Calculated properties

| compound | system | functional | remark | ¹⁷O HFC principal value A_ii (lowest in magnitude) [MHz] | intermediate-magnitude principal value of the ¹⁷O hyperfine tensor [MHz] | ¹⁷O A-tensor eigenvalue of largest magnitude [MHz] | core contribution to the ¹⁷O Fermi contact term [MHz] |
|---|---|---|---|---|---|---|---|
| α-quartz SiO2 | Sn_Si–Vac_O complex, charge -1, spin 1/2, about C1 symmetry, nucleus: O with 2 Si at 1.61 to 1.64 Å, 3.66 Å from the atom with the most spin | DFT-HSE06 | - | -22.6 | -23.1 | -32.6 | 1.83 |
| corundum (Al2O3) | Mg_Al–Vac_Al complex, charge -1, spin 1/2, about C1 symmetry, nucleus: O with 3 Al at 1.86 to 1.92 Å, with the most spin | DFT-HSE06 | the ground state is unsure | 71.3 | 71.9 | -296 | 103 |